DFT results

Crystal	Symmetry	Method	Result
Cs3NpF7	Cm	r²SCAN+U	net spin moment 0.27 Bohr magnetons per atom
SrAg6Zn2	P4/mmm	r2SCAN meta-GGA	spectral width of the indefinite-permittivity range 0.00 eV; mean imaginary part of the interband dielectric function from 800 to 2500 nm 47